Calculated properties

## Mg₃Ag (Pm3̄m, no. 221)
GGA-PBEsol results
modulus of rigidity: 16 GPa
modulus of elasticity: 44 GPa

## Nb₁₂Sn₃Sb (Fm3̄, no. 202)
r²SCAN results
maximum local moment m_max: 0.03 μB
net magnetization: 0.03 T
absolute spin polarisation at the Fermi level: 10 %

## Na₆Cu₃Ti₂GeO₁₂ (C2/m, no. 12)
r²SCAN, with HSE06's ε∞ results
static k value: 21.4

## LiPt₂In₂Sn (P6₃/mmc, no. 194)
r²SCAN results
calculated band gap Eg: 0.00 eV

## Be₂B₂O₅ (C2, no. 5)
r²SCAN results
modulus of rigidity: 150 GPa
modulus of elasticity: 360 GPa

## SrHfV2O8 (C2/c)
r²SCAN+U results
κph,a (300 K, r2SCAN+U BTE): 1.17 W/(m K)
r2SCAN+U phonon thermal conductivity in the b direction at 300 K from the Boltzmann transport equation: 1.54 W/(m K)
κL along c at 300 K (r2SCAN+U, phonon BTE): 1.00 W/(m K)
lattice thermal conductivity along the most conductive direction at 300 K (BTE, r2SCAN+U): 1.54 W/(m K)
r2SCAN+U BTE phonon MFP at 50% thermal conductivity accumulation at 300 K: 4.6 nm
average lattice thermal conductivity of the isotopically pure crystal at 300 K (BTE, r2SCAN+U): 1.24 W/(m K)

## KP₃ (R3, no. 146)
HSE results
calculated band gap Eg: 2.75 eV

## Na₄Li₈Sn₃Sb (R3m, no. 160)
r²SCAN results
bulk elastic modulus: 26 GPa